Calculations on Mg9Zn2O10(OH)F (space group R-3m) with r2SCAN+rVV10 yield an energy of formation of -2.73 eV per atom.

Calculations on Ra6Pt2Se (space group C2/m) with r²SCAN yield a net moment of 0.00 μB per atom.